ZnO (zinc oxide) in P6$_3$mc, hexagonal, cleavage along the (0001) plane, wurtzite-type crystal structure / r2SCAN (remark: this method missed its lab check; may depend on the slab's thickness; leaves out plastic flow and lattice trapping) / ideal brittle (Griffith) fracture toughness under mode I loading: 0.66 MPa m^0.5
Zr (zirconium) in P6$_3$/mmc, hexagonal, cleavage along the (10$\bar{1}$1) plane / r2SCAN (remark: this method missed its lab check; r2SCAN probably overstates the clean faces' magnetism; leaves out plastic flow and lattice trapping) / Griffith fracture toughness K_Ic (min. over crack front orientations): 0.63 MPa m^0.5 / maximum Griffith mode-I fracture toughness over crack-front directions: 0.64 MPa m^0.5
Si$_2$N$_2$O (disilicon dinitride oxide) in Cmc2$_1$, orthorhombic, cleavage along the (010) plane, sinoite-type, axes ordered c < b < a / r2SCAN (remark: this method missed its lab check; leaves out plastic flow and lattice trapping) / Griffith fracture toughness K_Ic (min. over crack front orientations): 1.01 MPa m^0.5 / maximum Griffith mode-I fracture toughness over crack-front directions: 1.12 MPa m^0.5